Crystal  Case  Functional  Remark  Transition-state energy relative to the separated reactants [eV]  Transition-state energy relative to the adsorbed state [eV]  ΔE_TS = E_TS(with inhibitor) − E_TS(without inhibitor), best site on each surface [eV]  ΔE_r for forming the adsorbed products from the non-interacting reactants [eV]  ΔE_rxn (separated reactants → separated products) [eV]
amorphous SiO₂ with 4.1 OH per 100 Å² of surface  reaction Mo(CO)6 → Mo(CO)5* + CO at a full inhibitor layer of butanoic acid (bound by nPrCOOH + OH* → C4H7O2* + H2O; 3.4 per nm²), surface cell area 1.45 nm²  rev-vdW-DF2//r2SCAN+rVV10  not checked against measurements; one patch of a glass that a learned potential made; the slab has a lower form  1.18  1.64  0.66  0.76  1.03